Calculated properties

Compound & Symmetry & Case & Theory & Remark & Result \\
\hline
Ba3Au4Sb4 & C2/m & (311) surface & r2SCAN+rVV10 & - & work function 3.6 eV \\
Nb$_{3}$Zn$_{3}$N & Fd$\bar{3}$m & (111) slab & r2SCAN & - & molecular H$_{2}$ adsorption energy (DFT, r2SCAN) -0.68 eV \\
CsAsSe$_{3}$ & P2$_{1}$ & (001) slab & RPBE & relaxed again to a b axis 24% longer than its try's & RPBE ΔE$_{ads}$(*H) 0.94 eV \\
orthorhombic Sr$_{2}$Si & Pnma & - & DD-RSH-CAM with spin-orbit coupling & - & computed energy band gap 0.8 eV \\